Computed values

r2SCAN gives Cd incorporated on the Cu sublattice in CuLi5O4 (space group C2/m) (1 in 7) a substitution energy of 0.84 eV.
r2SCAN gives Sn incorporated on the Al sublattice in AlFeMnV (space group F-43m) (1 in 8) (remark: doubtful: the cells may be in different spin or electronic states, so their differences needn't come from the stated change) a substitution energy of 1.46 eV.
rSCAN predicts that O incorporated on the S sublattice (6-fold site) in Nb3S4 (space group P6_3/m) (1 in 16) (remark: doubtful: it includes the strain energy of another functional's geometry) has a substitution energy of -0.62 eV.
HSE06 predicts that Pb incorporated on the Ag sublattice in InAu2AgSb2 (space group P-4m2) (1 in 4) (remark: doubtful) has a substitution energy of 0.14 eV.
PBEsol gives Ge incorporated on the Sb sublattice (8-fold site) in Zr2CuSb3 (space group P-4m2) (1 in 12) a substitution energy of 0.67 eV.
PBEsol predicts that Na incorporated on the Ge sublattice in kesterite-type ZnCu2GeS4 (1 in 4) has a substitution energy of 1.24 eV.
r²SCAN+D3(BJ)-ATM gives S incorporated on the O sublattice (next to 1 Nb) in NbZrO4F (space group P222_1) (1 in 16) a substitution energy of 3.44 eV.
SevenNet-l3i5 (machine-learned potential) predicts that W substituting for Co in D019 MoCo3 (space group P63/mmc) (1 in 18) has a substitution energy of 0.59 eV.
GAM predicts that Br substituting for S (site 2 of 3) in Ba2Sn3S8 (space group C2/m) (1 in 16) (remark: doubtful: it includes the strain energy of another functional's geometry) has a substitution energy of -0.53 eV.
r²SCAN+SOC predicts that Cd incorporated on the Ga sublattice in Al4Ga2AuLa (space group P4/mmm) (1 in 8) has a substitution energy of 0.63 eV.
PET-OMat-S (machine-learned potential) predicts that Sc incorporated on the Zr sublattice in Zr2Al4C5 (space group C2/m) (1 in 6) has a substitution energy of 0.59 eV.
PBEsol predicts that Sb incorporated on the As sublattice (site 2 of 2) in In8N3As5 (space group I-4m2) (1 in 10) has a substitution energy of 0.82 eV.
r2SCAN predicts that Sc incorporated on the Pb sublattice in Ga3Pb3Ge2SbO14 (space group P321) (1 in 6) has a substitution energy of -3.17 eV.
PET-OMat-S (machine-learned potential) predicts that Pd incorporated on the Cu sublattice in Cu2V3 (space group I4/mmm) (1 in 10) has a substitution energy of -0.68 eV.
PBEsol gives Mn incorporated on the Ni sublattice in Zn3Ni2Ti2 (space group R-3m) (1 in 8) a substitution energy of 1.11 eV.
LDA gives Cl incorporated on the O sublattice (site 1 of 4) in RuW2HfO8 (space group Cmm2) (1 in 16) (remark: doubtful: it includes the strain energy of another functional's geometry) a substitution energy of 3.12 eV.
r²SCAN+D3(BJ) gives Ca incorporated on the Sr sublattice in Al4SrO7 (space group C2/c) (1 in 4) (remark: doubtful: it includes the strain energy of another functional's geometry) a substitution energy of 0.17 eV.
BEEF-vdW predicts that Si incorporated on the C sublattice (next to 4 Ta and 2 W) in TiW3Ta2C6 (space group P4mm) (1 in 24) (remark: doubtful: it includes the strain energy of another functional's geometry) has a substitution energy of 3.76 eV.
vdW-DF3-opt1 gives Zn substituting for Al in Ta2WAl (space group P4/mmm) (1 in 8) a substitution energy of 0.33 eV.
HSE06 gives Zr substituting for Nb in NbGe2 (space group P3212) (1 in 9) (remark: doubtful: it includes the strain energy of another functional's geometry) a substitution energy of -0.52 eV.
PET-OMAD-S (machine-learned potential) predicts that Sc substituting for Nb in NbW2 (space group Fd-3m) (1 in 8) has a substitution energy of -0.14 eV.
HSE06 predicts that C incorporated on the N sublattice (site 4 of 4) in Ta3Ti5N4 (space group P4mm) (1 in 16) (remark: doubtful: it includes the strain energy of another functional's geometry) has a substitution energy of 0.53 eV.
LDA predicts that Te substituting for S (site 4 of 4) in Hg2ZnS2Se (space group Cm) (1 in 12) (remark: doubtful: it includes the strain energy of another functional's geometry) has a substitution energy of 0.75 eV.
PET-OMat-S (machine-learned potential) gives Co incorporated on the Ni sublattice in NiZr5Sb3 (space group P6_3/mcm) (1 in 4) a substitution energy of 0.40 eV.